Computed values

rev-vdW-DF2 on r2SCAN+rVV10 geometries run on amorphous SiBCN network in which 8% of the atoms are hydrogen (simulation cell Si₂₈B₂₄N₅₄C₈H₁₀), reaction Si-N + NH3 → Si-NH2 + H-N of one molecule with one Si-N bond, for one typical Si–N bond of length 1.67 Å, Si bound to 3 N and 1 C, departing N bound to 3 Si, Si–N–Si angles of 124° and 140° to this bond (remark: barely checked against measurements; the glass is a bond-switching model; other bonds change too; this glass's gap and easiest reactions may be those of defects; probably about 0.2 eV too low, to judge by coupled cluster on molecules; the attacked bond doesn't fully break) finished: E(TS) − E(free molecule) − E(empty glass) = 4.09 eV, Ea (from the molecule's lowest state next to the bond) = 1.35 eV
rev-vdW-DF2 run on clean α-Al₂O₃(0001) surface with an adsorbed Ru_6 cluster, prior to any reaction with the substrate (remark: the same calculation in r2SCAN+rVV10 missed its lab check; the flat form isn't level) finished: energy of the heaped or upright form less the flat-lying form = 0.31 eV